| Crystal | Symmetry | Functional | Minimum optical phonon frequency at q = 0 [1/cm] | Maximum zone-center phonon frequency without the nonanalytic correction [1/cm] |
|---|---|---|---|---|
| Al$_4$Co$_5$ | I4/mmm | r2SCAN | 118 | 397 |
| Fe$_2$CsP$_4$ | I4/mmm | r2SCAN | 105 | 364 |
| LaYCo2Ni6B2 | P6/mmm | PBEsol | -41 | 639 |
| Li$_3$GeS$_2$ | R-3m | r2SCAN | 29 | 468 |